Task: estimate the the Bethe-Salpeter equation for an X-ray absorption spectrum (on r2SCAN's bands) result for Zn₃WN₄ (Pmn2₁) (remark: at one of N's 3 sites).
Answer: cross-section at the first peak of the N K edge by the Bethe-Salpeter equation 1.89 Mb